{"formula": "ZrTi2AgN", "sg": "P4/mmm", "case": "+1% uniaxial strain along [110]", "xc": "r2SCAN+D3(BJ)+SOC", "calculated band gap [eV]": 0.00}
{"formula": "Cl5Cs2ISn", "sg": "I4mm, No. 107", "xc": "DFT-r2SCAN", "hole conductivity effective mass (directional harmonic mean) [m_0]": 1.171}
{"formula": "Br4CsGeRb", "sg": "I4mm, No. 107", "xc": "DFT-PBEsol", "lowest zone-centre optic mode frequency (negative when imaginary) [1/cm]": 29.43}
{"formula": "AgNb8", "sg": "I4/mmm, No. 139", "xc": "DFT-PBEsol", "cell volume per atom [Å3/atom]": 17.5}
{"formula": "Ca2FeNPt", "sg": "P4/mmm, No. 123", "xc": "MACE-MPA-0 (machine-learned potential)", "Γ-point frequency of the computational cell's topmost phonon branch [1/cm]": 652.6}
{"formula": "Ni3Ta", "sg": "Pm-3m, No. 221", "xc": "DFT-PBEsol", "density of states N(E) averaged over approximately EF ± 0.2 eV [states/eV per atom]": 1.950, "Fermi-surface average of vF [10⁵ m/s]": 1.402}
{"formula": "AsIn5P4", "sg": "Imm2, No. 44", "xc": "GFN1-xTB (tight binding)", "remark": "without LO-TO splitting", "maximum zone-center phonon frequency (no LO-TO splitting) [1/cm]": 346}
{"formula": "LiHfIrSi", "sg": "F-43m", "xc": "PET-OMat-S (machine-learned potential)", "compression modulus [GPa]": 163}
{"formula": "HgO", "sg": "P3221, No. 154", "xc": "r2SCAN+D4", "calculated band gap [eV]": 1.62, "measured": "HgO (montroydite, Pnma): band gap 1.9 eV"}
{"formula": "CdCuGaS3", "sg": "Cm, No. 8", "case": "-1.5% biaxial strain in the (001) plane", "xc": "DFT-r2SCAN", "lowest zone-centre optic mode frequency (negative when imaginary) [1/cm]": 55.91}
{"formula": "Cu3Sn", "sg": "I4/mmm, No. 139", "xc": "vdW-DF-cx", "density of states N(E) averaged over approximately EF ± 0.2 eV [states/eV per atom]": 0.243, "Fermi-surface average of vF [10⁵ m/s]": 9.773}
{"formula": "InIrRhTi", "sg": "I-4m2, No. 119", "case": "-0.5% biaxial strain in the (001) plane", "xc": "SCAN", "density of states N(E) averaged over approximately EF ± 0.2 eV [states/eV per atom]": 0.278, "Fermi-surface average of vF [10⁵ m/s]": 6.808}
{"formula": "AuBiPt6", "sg": "Fm-3m, No. 225", "xc": "AM05", "calculated band gap [eV]": 0.00}
{"formula": "TaNi6In", "sg": "P4/mmm", "xc": "r2SCAN+rVV10", "density of states N(E) averaged over approximately EF ± 0.2 eV [states/eV per atom]": 0.191}
{"formula": "AlRuTi", "sg": "I4mm, No. 107", "case": "+4.5% shear strain between [110] and [001]", "xc": "DFT-HSE06", "net magnetic moment μ [μB/atom]": 0.33}
{"formula": "Sb4Y2Zn", "sg": "P-4m2, No. 115", "xc": "PET-OMAD-S (machine-learned potential)", "compression modulus [GPa]": 63}
{"formula": "In3Ti5", "sg": "Cmmm, No. 65", "xc": "DFT-r2SCAN", "a-axis lattice constant [Å]": 8.416, "lattice constant b [Å]": 8.516, "c [Å]": 4.148, "density ρ [g cm⁻³]": 6.522, "mean distance to the closest neighbouring atom [Å]": 2.912}
{"formula": "CoHgC4N4Se3S", "sg": "P1", "xc": "DFT-PBEsol", "cell volume per atom [Å3/atom]": 21.4}
{"formula": "Al2As4Ba2Mg", "sg": "C2/m, No. 12", "xc": "DFT-r2SCAN", "ΔHf [eV/atom]": -1.00}
{"formula": "IrO2", "sg": "P42/mnm", "case": "+2% uniaxial strain along [100], other dimensions held", "xc": "DFT-r2SCAN", "mean distance to the closest neighbouring atom [Å]": 1.975, "minimum first-shell coordination distance d_min of O [Å]": 1.975, "longest O bond length in the first coordination shell [Å]": 2.003}
{"formula": "Al3In3NP5", "sg": "P3m1, No. 156", "xc": "DFT-HSE06", "calculated band gap [eV]": 0.44}
{"formula": "Al4CO4", "sg": "Cmc21, No. 36", "case": "-2% uniaxial strain along [010]", "xc": "DFT-PBEsol", "remark": "without LO-TO splitting", "maximum zone-center phonon frequency (no LO-TO splitting) [1/cm]": 899}
{"formula": "B2BiFeO6", "sg": "R-3, No. 148", "case": "on the lattice of YFeB2O6", "xc": "DFT-HSE06", "remark": "without LO-TO splitting", "maximum zone-center phonon frequency (no LO-TO splitting) [1/cm]": 1299}
{"formula": "Cu2SbTe", "sg": "P-6m2, No. 187", "xc": "DFT-PBEsol", "compression modulus [GPa]": 93}
{"formula": "Cd4S6SeZn3", "sg": "R3m, No. 160", "xc": "SevenNet-l3i5 (machine-learned potential)", "GH [GPa]": 17.32, "Young's modulus E in the Hill approximation [GPa]": 47.17, "elastic stiffness constant C11 [GPa]": 81.06, "elastic stiffness constant C12 [GPa]": 42.76, "elastic stiffness constant C13 [GPa]": 40.44, "elastic stiffness constant C33 [GPa]": 105.5}
{"formula": "Al2GaIn2N5", "sg": "R3m, No. 160", "xc": "DFT-PBEsol", "compression modulus [GPa]": 166}
{"formula": "AsAu2Cs4P", "sg": "Amm2, No. 38", "xc": "DFT-r2SCAN", "lowest zone-centre optic mode frequency (negative when imaginary) [1/cm]": 30.49}
{"formula": "GaPdY2", "sg": "Amm2, No. 38", "xc": "DFT-HSE06", "remark": "without LO-TO splitting", "maximum zone-center phonon frequency (no LO-TO splitting) [1/cm]": 189}
{"formula": "CdLa2N2", "sg": "I4/mmm, No. 139", "xc": "DFT-PBEsol", "elastic stiffness constant C33 [GPa]": 131.6, "elastic stiffness constant C44 [GPa]": 67.17, "intraband plasma frequency ωp (isotropic average) [eV]": 3.637, "free-carrier plasma energy in the ab plane [eV]": 2.932, "Drude ħω_p (c-axis component) [eV]": 4.743, "directionally averaged resistivity–mean free path product [10⁻¹⁶ Ω m²]": 22.46}
{"formula": "CuNa5O4", "sg": "C2/m, No. 12", "xc": "DFT-r2SCAN", "average distance from the Na site to its 4 nearest neighbors [Å]": 2.299}
{"formula": "AuCl2Li", "sg": "I-42d, No. 122", "case": "on the lattice of LiAgCl2", "xc": "DFT-r2SCAN", "calculated band gap [eV]": 1.48}
{"formula": "MgCd4Te5", "sg": "I-4", "xc": "DFT-PBEsol", "remark": "without LO-TO splitting", "maximum zone-center phonon frequency (no LO-TO splitting) [1/cm]": 241}